| Compound | Space group | Case | Theory | Remark | Result |
|---|---|---|---|---|---|
| amorphous ternary oxide containing indium and zinc in a mole ratio of 1 to 5 | - | Zn atom (neighbours O at 1.88, 1.93, 2.04 and 2.09 Å; nearest metal Zn at 2.81 Å), defect-free quenched configuration #5 | LAK ΔSCF on r2SCAN geometries | not checked against measurements; a learned potential made the glass | EB(Zn 2p) − ⟨EB(Zn 2p, defect-free film)⟩ 0.24 eV |
| amorphous ternary oxide containing gallium and zinc in a mole ratio of 2 to 1 | - | Zn atom (neighbours O at 1.86, 2.00, 2.09 and 2.29 Å; nearest metal Ga at 2.85 Å; 3.85 Å from the defect) at an O vacancy (charge +2; the missing O was bonded to 2 Ga and 2 Zn; nearest metals Ga at 2.1 Å, Ga at 2.3 Å, Zn at 2.4 Å, Zn at 2.7 Å and Ga at 3.6 Å) | HSE06 ΔSCF on r2SCAN geometries | not checked against measurements; a learned potential made the glass; without the cell's charged background, about 0.2 eV higher per unit of positive charge | EB(Zn 2p) − ⟨EB(Zn 2p, defect-free film)⟩ 0.26 eV |
| a-InGaZnO (In:Ga:Zn = 1:1:4) | - | Zn atom (neighbours O at 1.92, 1.93, 1.97 and 1.99 Å; nearest metal Ga at 3.14 Å; 2.4 Å from the defect) at interstitial H (charge +1; as a hydroxyl; nearest metals Zn at 2.4 Å, Ga at 2.4 Å, Zn at 2.6 Å, In at 2.7 Å and Ga at 3.3 Å) | LAK ΔSCF on r2SCAN geometries | not checked against measurements; a learned potential made the glass; includes a lasting rearrangement of the glass; without the cell's charged background, about 0.2 eV higher per unit of positive charge | EB(Zn 2p) − ⟨EB(Zn 2p, defect-free film)⟩ 0.13 eV |
| low-density non-crystalline InGaZnO4 (mass density 4.75 g/cm³) | - | metal atom (of those within 4 Å) whose 1s level changes most at an O vacancy (charge +2) | r2SCAN ΔSCF | not checked against measurements; a learned potential made the glass; without the cell's charged background, about 0.2 eV higher per unit of positive charge; some sites include a lasting rearrangement of the glass | Zn 2p BE shift vs. the defect-free film's Zn mean (average of the 10 sites with 3 O as bonded neighbors) 0.81 eV; Zn 2p BE shift vs. the defect-free film's Zn mean (average of the 4 sites with 4 O as bonded neighbors) 0.08 eV |
| zincblende ZnS | F-43m | zinc–sulfur divacancy, charge -2, atom: Zn with 4 S at 2.26 to 2.38 Å, 3.7 Å from the defect | r2SCAN ΔSCF | such values missed their lab check, which had only other elements | ΔBE(Zn 2p) vs. defect-free bulk -0.92 eV; initial-state contribution to the Zn 2p core-level shift relative to the perfect crystal -0.91 eV; final-state relaxation contribution to the Zn 2p BE shift from the perfect-lattice value -0.01 eV |
| a-InGaZnO (In:Ga:Zn = 5:1:6) | - | random atom, pristine structure | r2SCAN ΔSCF | not checked against measurements; a learned potential made the glass | mean Zn 2p binding energy of 14 sites minus that of all Zn atoms in the defect-free film -0.03 eV; shift in Zn 2p core-electron binding energy (ΔCEBE) from the Zn average of the film without defects, minimum of 14 sites -0.39 eV; Eb(Zn 2p, highest of 14 sites) − Eb(Zn 2p, defect-free film mean) 0.57 eV; 1σ of the Zn 2p CLS (N = 14 sites) 0.26 eV; Zn 2p BE shift vs. the defect-free film's Zn mean (average of the 10 sites with 4 O as bonded neighbors) 0.01 eV; Zn 2p BE shift vs. the defect-free film's Zn mean (average of the 4 sites with 5 O as bonded neighbors) -0.13 eV |
| a-InGaZnO (In:Ga:Zn = 1:1:2) | - | Zn atom (neighbours O at 1.92, 1.96, 2.06 and 2.09 Å; nearest metal Zn at 2.95 Å; 2.49 Å from the defect) at interstitial H (charge +1; as a hydroxyl; nearest metals Zn at 2.4 Å, Zn at 2.4 Å, Zn at 2.5 Å, In at 2.7 Å and Zn at 2.8 Å) | LAK ΔSCF on r2SCAN geometries | not checked against measurements; a learned potential made the glass; includes a lasting rearrangement of the glass; without the cell's charged background, about 0.2 eV higher per unit of positive charge | EB(Zn 2p) − ⟨EB(Zn 2p, defect-free film)⟩ 0.12 eV |
| amorphous HfO2 on amorphous In3GaZn2O8 | - | Zn atom (bonded to 1 H at 1.79 Å and 3 O at 1.90 to 1.98 Å; bonded to the added H; 1.4 Å into the amorphous In3GaZn2O8 from the interface) at an O vacancy with added 2 H (charge +2; 0.4 Å into the amorphous In3GaZn2O8 from the interface) in a stack | r2SCAN ΔSCF on HSE06 geometries | atoms' shifts narrowly missed their lab check; one small model of the interface | Zn 2p core-electron binding energy shift (ΔCEBE), zeroed at the interior average of the amorphous In3GaZn2O8 film without the defect 0.80 eV |
| amorphous In-Zn oxide (In:Zn = 1:3) | - | nearest metal to an H on metal at an O vacancy holding one H (charge +1) | HSE06 ΔSCF on r2SCAN geometries | not checked against measurements; a learned potential made the glass; without the cell's charged background, about 0.2 eV higher per unit of positive charge; some sites aren't minima in HSE06; some sites include a lasting rearrangement of the glass | mean shift in Zn 2p core-electron binding energy (ΔCEBE) across 20 sites where the atom is zinc, measured from that element's average in the defect-free film 0.39 eV; lower end of the range of Zn 2p binding-energy shifts ΔEb at 20 Zn sites (zero at the Zn mean of the film without defects) 0.08 eV; Zn 2p BE shift vs. the defect-free film's Zn mean (highest of 20 sites occupied by Zn) 1.07 eV |
| a-InGaZnO (In:Ga:Zn = 1:4:1) | - | Zn atom (neighbours O at 1.90, 2.05, 2.07 and 2.39 Å; H at 1.64 Å; nearest metal Ga at 2.79 Å; 1.64 Å from the defect) at an O vacancy holding one H (charge -1; as H on metal; the missing O was bonded to 3 Ga and 1 Zn; nearest metals Ga at 1.5 Å, Ga at 1.8 Å, Zn at 2.2 Å, Ga at 2.4 Å and Zn at 3.4 Å) | HSE06 ΔSCF on r2SCAN geometries | not checked against measurements; a learned potential made the glass; it may ionize in a larger cell; metals trap two of the electrons, and in HSE06 such forms are almost never as stable as charge +1; without the cell's charged background, about 0.2 eV higher per unit of positive charge | EB(Zn 2p) − ⟨EB(Zn 2p, defect-free film)⟩ -0.13 eV |
| amorphous Al2O3/amorphous InGaZn4O7 heterostructure | - | Zn atom (bonded to 3 O at 1.97 to 2.07 Å and 1 N at 2.00 Å; bonded to the added N; 3.1 Å into the amorphous InGaZn4O7 from the interface) at an O vacancy with added N (charge +4; spin moment 1 μB; 1.7 Å into the amorphous InGaZn4O7 from the interface) in a stack | PBEsol ΔSCF on HSE06 geometries | atoms' shifts narrowly missed their lab check; one small model of the interface; the mean of any spin-split line; includes a wider rearrangement of the stack; atoms move off their sites | Zn 2p core-electron binding energy shift (ΔCEBE), zeroed at the interior average of the amorphous InGaZn4O7 film without the defect 1.11 eV |
| amorphous ternary oxide containing gallium and zinc in a mole ratio of 1 to 5 | - | Zn atom (neighbours O at 1.91, 2.02 and 2.03 Å; H at 1.70 Å; nearest metal Zn at 2.79 Å; 1.7 Å from the defect) at an O vacancy holding two H (charge 0; as two H on metals; the missing O was bonded to 1 Ga and 3 Zn; nearest metals Ga at 1.8 Å, Zn at 2.0 Å, Zn at 2.7 Å, Zn at 2.8 Å and Zn at 3.1 Å) | HSE06 ΔSCF on r2SCAN geometries | not checked against measurements; a learned potential made the glass | EB(Zn 2p) − ⟨EB(Zn 2p, defect-free film)⟩ 0.08 eV |